Computed values

CdO (space group Fm-3m), +0.8% uniaxial strain along [111] | r²SCAN (remark: doubtful: the gap is so narrow that the bands may be crossed or inverted) | theoretical band gap: 0.09 eV; vs experiment: unstrained CdO (Fm-3m): optical gap = 2.1 eV (mostly optical values, may exceed electronic gap)
CuAu-ordered GaAlN2 (space group P-4m2), -0.5% biaxial strain in the (001) plane | HSE06@PBE | theoretical band gap: 4.19 eV